{"formula": "Zn₄PdBa₂Ge₃", "sg": "C222", "xc": "DFT (LDA)", "density of states within about 0.4 eV of the Fermi level [states/eV per atom]": 0.281}
{"formula": "HfFeB4", "sg": "Cmmm", "xc": "DFT (PBEsol)", "density of states within about 0.4 eV of the Fermi level [states/eV per atom]": 0.340, "shear modulus (Hill average) [GPa]": 211.9, "Young's modulus (Hill average) [GPa]": 507.5, "Poisson's ratio (Hill average)": 0.198, "longitudinal speed of sound in a polycrystal [km/s]": 7.864, "transverse speed of sound in a polycrystal [km/s]": 4.827}
{"formula": "Pd₂Sr₃As₃", "sg": "P2₁/m", "xc": "DFT (PBEsol)", "density of states within about 0.4 eV of the Fermi level [states/eV per atom]": 0.367}
{"formula": "AuPdPt₂Ba₆", "sg": "R3", "case": "V_Ba[0] (site 2 of 2), supercell size: 30 atoms", "xc": "hybrid DFT (HSE06)", "density of states within about 0.4 eV of the Fermi level [states/eV per atom]": 0.525}
{"formula": "Ga₄IrRu₂Sr", "sg": "R3̄m", "xc": "HLE17", "density of states within about 0.4 eV of the Fermi level [states/eV per atom]": 0.536}
{"formula": "L12 Fe3Ga", "sg": "Pm-3m", "experiment": "Fe3Ga (Fm-3m): ordered moment = 2.18 μB (for Fe, 298 K, site D)", "xc": "DFT (LDA)", "density of states within about 0.4 eV of the Fermi level [states/eV per atom]": 0.808, "spin polarisation near the Fermi level [%]": -17.23, "largest spin moment on one atom [μB]": 2.289}
{"formula": "AlCu₁₁", "sg": "P6̄2m", "xc": "DFT (r2SCAN)", "remark": "doubtful", "density of states within about 0.4 eV of the Fermi level [states/eV per atom]": 0.267}
{"formula": "ZrCuSn", "sg": "P63mc", "case": "neutral Zr vacancy, 36-atom cell", "xc": "DFT (PBEsol)", "density of states within about 0.4 eV of the Fermi level [states/eV per atom]": 0.393}
{"formula": "Ir3Si", "sg": "I4/mcm", "case": "Sc substituting for Ir (13-fold site), 1 in 24", "xc": "DFT (r2SCAN)", "density of states within about 0.4 eV of the Fermi level [states/eV per atom]": 0.541}
{"formula": "güggenite (Cu₂MgO₃)", "case": "P_Mg, 1-in-8 replacement", "xc": "r2SCAN+D3(BJ)-ATM", "density of states within about 0.4 eV of the Fermi level [states/eV per atom]": 0.428}
{"formula": "GaZn₃Ag₄Ba₂", "sg": "C222", "case": "Pt_Ag (site 1 of 3), 1-in-12 replacement", "xc": "DFT (LDA)", "density of states within about 0.4 eV of the Fermi level [states/eV per atom]": 0.483}
{"formula": "Zr5Pb3S", "sg": "P63/mcm", "case": "P substituting for S, 1 in 4", "xc": "DFT (PBEsol)", "density of states within about 0.4 eV of the Fermi level [states/eV per atom]": 0.545}
{"formula": "Al₃Pt₅", "sg": "Pbam", "case": "Pd_Pt (next to 5 Al and 7 Pt), 1-in-20 replacement", "xc": "DFT (PBEsol)", "density of states within about 0.4 eV of the Fermi level [states/eV per atom]": 0.292}
{"formula": "MoTa₃Si₂", "sg": "Fmm2", "xc": "hybrid DFT (HSE06)", "density of states within about 0.4 eV of the Fermi level [states/eV per atom]": 0.525}
{"formula": "LaNbSi3", "sg": "P63/mmc", "xc": "r2SCAN+SOC", "density of states within about 0.4 eV of the Fermi level [states/eV per atom]": 0.409}
{"formula": "Ru₂B₃", "sg": "P6₃/mmc", "case": "Ga_Ru, Ga doping level: 3.57%", "xc": "DFT (PBEsol)", "density of states within about 0.4 eV of the Fermi level [states/eV per atom]": 0.239}
{"formula": "CaYAu2Ga4", "sg": "Amm2", "xc": "BEEF-vdW", "density of states within about 0.4 eV of the Fermi level [states/eV per atom]": 0.303}
{"formula": "PdFeP", "sg": "P4/nmm", "case": "Sb_P, 1-in-8 replacement", "xc": "DFT (r2SCAN)", "remark": "doubtful: the cells may be in different spin or electronic states, so their differences needn't come from the stated change", "density of states within about 0.4 eV of the Fermi level [states/eV per atom]": 0.541}
{"formula": "SnCo₂Mn", "sg": "Fm3̄m", "case": "Ga_Co, Ga doping level: 6.25%", "xc": "TM", "density of states within about 0.4 eV of the Fermi level [states/eV per atom]": 0.409, "spin polarisation near the Fermi level [%]": 45.24, "net spin moment of the cell [μB]": 40.06, "largest spin moment on one atom [μB]": 3.229}
{"formula": "Sn₆AuCo", "sg": "R3̄", "case": "Pt_Au, 1-in-4 replacement", "xc": "r2SCAN+SOC", "density of states within about 0.4 eV of the Fermi level [states/eV per atom]": 0.528}
{"formula": "ZnAu", "sg": "P2₁3", "case": "V_Au[0], supercell size: 32 atoms", "xc": "hybrid DFT (HSE06)", "density of states within about 0.4 eV of the Fermi level [states/eV per atom]": 0.248}
{"formula": "AgW₄", "sg": "I4/m", "case": "Cu_Ag, 1-in-5 replacement", "xc": "hybrid DFT (HSE06)", "density of states within about 0.4 eV of the Fermi level [states/eV per atom]": 0.559}
{"formula": "La4FeCo3Sn4N4", "sg": "I-42m", "xc": "DFT (PBEsol)", "density of states within about 0.4 eV of the Fermi level [states/eV per atom]": 0.669, "spin polarisation near the Fermi level [%]": -31.87, "largest spin moment on one atom [μB]": 2.216, "energy of mixing from LaCoSnN and LaFeSnN in the P4/nmm structure [meV/atom]": 4.845}
{"formula": "TiTa₂SiC₄", "sg": "P3m1", "xc": "DFT (PBEsol)", "density of states within about 0.4 eV of the Fermi level [states/eV per atom]": 0.404}